## HfNbC (P3m1)
MS2 results
remark: doubtful: it includes the strain energy of another functional's geometry
heat of formation: -0.57 eV/atom

## AlTaTiC (P-6m2)
PET-OMAD-S (machine-learned potential) results
heat of formation: -0.71 eV/atom

## scandium sesquiselenide (Sc2Se3) (R-3)
r2SCAN+rVV10 results
remark: doubtful: it includes the strain energy of another functional's geometry
heat of formation: -1.96 eV/atom

## CuIn3P2Se2 (P-4m2)
r²SCAN results
heat of formation: -0.46 eV/atom

## Nb3Ta4 (P6/mmm)
PET-OMat-S (machine-learned potential) results
heat of formation: 0.13 eV/atom

## NbGe2 (I4/mmm)
LDA results
heat of formation: -0.37 eV/atom
experimental value: NbGe2 (P6222): formation enthalpy = -20.8 kcal/mol (298 K)

## Al3Ag2 (P-3m1)
HSE results
heat of formation: 0.05 eV/atom

## Cd4PbTe2Se3 (Cm)
GGA-PBEsol results
heat of formation: -0.42 eV/atom

## TiMo2Co (Imm2)
MACE-MPA-0 (machine-learned potential) results
heat of formation: -0.02 eV/atom

## Rh2Sc3Mg3 (P-62m)
PET-OMat-S (machine-learned potential) results
heat of formation: -0.48 eV/atom

## Ca4Sr2GeO8 (I4/mmm)
GGA-PBEsol results
heat of formation: -2.70 eV/atom

## GaAg6 (C2/m)
SG4 results
heat of formation: -0.03 eV/atom

## AuMgSb (F-43m)
WC results
remark: doubtful: it includes the strain energy of another functional's geometry
heat of formation: -0.45 eV/atom

## Y2SSe2 (R-3m)
LDA results
heat of formation: -1.97 eV/atom

## SnPbLa2O6 (R-3)
r²SCAN results
heat of formation: -2.59 eV/atom

## NbTa2S6 (Cm)
rVV10 results
heat of formation: -1.16 eV/atom